With DD-PBE0 on HSE06 geometries, we obtain for Pd on Si's site in zinc-blende SiGe (F-43m) (an ordered alloy, charge -1, spin 1/2, about C1 symmetry, nucleus: Ge with 4 Si at 2.40 to 2.41 Å, 6.13 Å from the atom with the most spin) (remark: not the lowest state that a search found; the ground state is unsure; sensitive to the k-mesh; rough, as it's sensitive to the k-mesh; the isotropic part lacks core polarization) an a_iso(⁷³Ge) of -12.4 MHz and a uniaxial part (A∥ − A_iso)/2 of the Ge-73 hyperfine tensor of -1.64 MHz.

Calculations on the Ge–O complex (Ge_{Zr}–Oᵢ) in monoclinic ZrO₂ (charge +1, spin 1/2, about C1 symmetry, nucleus: Ge with 6 O at 1.84 to 1.97 Å, part of the defect, 2.69 Å from the atom with the most spin) with DD-PBE0 on HSE06 geometries (remark: the isotropic part lacks core polarization) yield an a_iso(⁷³Ge) of 6.47 MHz and a uniaxial part (A∥ − A_iso)/2 of the Ge-73 hyperfine tensor of -0.13 MHz.

With r2SCAN on HSE06 geometries, we obtain for a Zn interstitial in Ge (at the measured lattice, charge +1, spin 1/2, about Td symmetry, nucleus: Ge with 4 Ge at 2.44 to 2.45 Å, 10.11 Å from the atom with the most spin, mean of 12 alike) (remark: probably depends on the cell's size; the isotropic part lacks core polarization) an a_iso(⁷³Ge) of -3.10 MHz and a uniaxial part (A∥ − A_iso)/2 of the Ge-73 hyperfine tensor of -0.13 MHz.

With HSE06 hybrid DFT, we obtain for the Hf–vacancy complex (Hf_{Ge}–Vac_{Ge}) in hexagonal GeO₂ (charge -1, spin 1/2, about C1 symmetry, nucleus: Ge with 4 O at 1.70 to 1.78 Å, 4.01 Å from the atom with the most spin) (remark: the isotropic part lacks core polarization) an a_iso(⁷³Ge) of -0.65 MHz and a uniaxial part (A∥ − A_iso)/2 of the Ge-73 hyperfine tensor of -0.15 MHz.

Calculations on the Be–Ge complex (Be_{C}–Ge_{C}) in cubic diamond (C) (charge -1, spin 1/2, about C3v symmetry, nucleus: Ge with 3 C at 1.80 Å and 1 Be at 1.88 Å, part of the defect and with the most spin) with HSE06 hybrid DFT (remark: the isotropic part lacks core polarization) yield an a_iso(⁷³Ge) of -286 MHz and a uniaxial part (A∥ − A_iso)/2 of the Ge-73 hyperfine tensor of -26.4 MHz.